Computed values

Compound, Symmetry, Case, Functional, Remark, Effective mass of electrons [m_0]
CaMg2N2, P-3m1, -, DFT (PBEsol), -, 0.22
Zn₃HgS₂Se₂, Cm, -, DFT-LDA, -, 0.06
ZnCd₂Te₃, Cm, "+1% strain along [001], no Poisson relaxation", DFT (PBE), -, 0.05
Mo4SeS7, Cm, -, vdW-DF-cx, doubtful, 0.56
HfZrSrBaO₆, F4̄3m, -, DFT (PBEsol), -, 0.47
Al₂LuLaO₆, P3̄m1, +0.75% equibiaxial strain in (112̄0), r2SCAN meta-GGA, -, 0.40
Ga₃InO₆, R3, -, DFT-LDA, -, 0.20
SnBi₂PbO₆, R3, -, RPBE, "doubtful: the k-points may have missed a band edge, or a crossing of bands", 0.84
Ta₃Al₃N₈, R3̄m, -, optB88-vdW, -, 0.40
cubic ZrO₂, Fm3̄m, -, AM05, -, 0.76
SnZrBa₄O₈, C2/m, -, DFT-LDA, -, 0.49
SiGe₃C₄, P4̄3m, -, AM05, -, 0.38
Sn3Ge3N8, P-6, -, PBE+D3(BJ), -, 0.18
PbHfCd₂O₆, I4/m, -, DFT (PBE), -, 0.17
cubic AgRb₂SbCl₆, -, -, DFT-LDA, -, 0.35
MgCl₂, P4₂/mnm, -, PW91, -, 0.37
GaInSe₂, R3m, -, PBE+D3(BJ), -, 0.08
CdMgSiGeO₆, R3, -, DFT (PBE), -, 0.30
ZnY₂O₄, R3m, -1.5% equibiaxial strain in (112̄0), revPBE, -, 0.41
AlYO₃, I4/mcm, -, DFT (PBE), -, 0.65
KH₃F₄, R3̄c, -, DFT (PBE), -, 0.62
MoS₂, -, "atomically thin sheet, biaxial strain ε∥ = +1.2%", non-SCC DFTB+LJ (tight binding), -, 0.57
In₂SeS, -, "atomically thin sheet, +4% in-plane uniaxial strain perpendicular to the shortest lattice vector", PBEsol+D3, -, 0.19
Ge₂ZrSnO₆, Fm3̄m, -, DFT (PBEsol), -, 0.30
Al₂GaScN₄, Cm, external pressure of 5 GPa, DFT (PBE), -, 0.29
PtNa₂O₂, Immm, +2.4% equibiaxial strain in (001), DFT (PBEsol), -, 0.91
NbTaAl₂Pb₄O₁₂, I4/mmm, -, DFT-LDA, doubtful, 0.41
AlB₃N₄, Imm2, external pressure of 4 GPa, r2SCAN meta-GGA, -, 0.54
LiSiNO, Pca21, -, PBE+D3, -, 0.50
tetragonal BiOI, P4/nmm, -, WC, -, 0.26
TiZrO₄, P4̄m2, external pressure of 6 GPa, DFT (PBE), doubtful, 1.05
AlInCdO₄, R3m, -, PBEsol+U, -, 0.22